Calculated properties

Mn5Sb(PO4)6 (P1) by r²SCAN+U shifted to the HSE06 gap => n at 589 nm along the indicatrix axis 42° from the crystallographic c axis 1.76, refractive index n at 4° from [010] (λ = 589 nm) 1.83, refractive index at 589 nm for light polarized at 30° to a 1.86
KLiTiO3 (Cmcm) by r²SCAN shifted to the HSE06 gap => refractive index for 589 nm light polarised parallel to the a-axis 1.82, RI at 589 nm (along b) 1.92, refractive index n in the crystallographic c direction at λ = 589 nm 1.91
SrPuH2Cl8 (C2/m) by r²SCAN+rVV10 shifted to the HSE06 gap => RI at 589 nm (along b) 1.69, refractive index at 589 nm for light polarized at 22° to a 1.74, n at 589 nm along the indicatrix axis 25° from the crystallographic c axis 1.84
Ba5GeSb2 (Pnma) by r²SCAN+rVV10 shifted to the HSE06 gap => refractive index for 589 nm light polarised parallel to the a-axis 3.72, RI at 589 nm (along b) 3.18, refractive index n in the crystallographic c direction at λ = 589 nm 3.27
NH4Li(NH3)4PNH2S3·NH3 (P-1) by r²SCAN+rVV10 shifted to the HSE06 gap => refractive index at 589 nm for light polarized at 28° to a 1.71, n at 589 nm along the indicatrix axis 26° from the crystallographic c axis 1.80, refractive index at 589 nm nearly normal to the ac plane 1.81
ScIBr2 (C2/m) by r²SCAN+rVV10 shifted to the HSE06 gap => n at 589 nm along the indicatrix axis 22° from the crystallographic c axis 2.09, refractive index at 589 nm for light polarized at 38° to a 2.18, RI at 589 nm (along b) 2.23
MgNbO3F (C2/m) by r²SCAN shifted to the HSE06 gap => refractive index (589 nm, nearly ⊥ bc plane) 1.79, RI at 589 nm (along b) 1.80, n at 589 nm along the indicatrix axis 6° from the crystallographic c axis 1.94
barium calcium germanide BaCaGe (P4/nmm) by r²SCAN shifted to the HSE06 gap => refractive index at 589 nm (E ⊥ c) 4.26, refractive index n in the crystallographic c direction at λ = 589 nm 5.34
strontium europium titanium oxide SrEuTiO4 (I4mm) by r²SCAN shifted to the HSE06 gap => refractive index at 589 nm (E ⊥ c) 1.32, refractive index n in the crystallographic c direction at λ = 589 nm 1.87
calcium silver ruthenium fluoride CaAg2RuF8 (P2/m) by r²SCAN shifted to the HSE06 gap => refractive index at 589 nm for light polarized at 33° to a 1.80, RI at 589 nm (along b) 2.29, n at 589 nm along the indicatrix axis 37° from the crystallographic c axis 3.15
silver palladium gold fluoride AgPdAuF6 (P42nm) by r²SCAN shifted to the HSE06 gap => refractive index at 589 nm (E ⊥ c) 2.01, refractive index n in the crystallographic c direction at λ = 589 nm 3.17
Fr2AmTe3O12 (R-3m) by r²SCAN shifted to the HSE06 gap => refractive index at 589 nm (E ⊥ c) 1.90, refractive index n in the crystallographic c direction at λ = 589 nm 2.01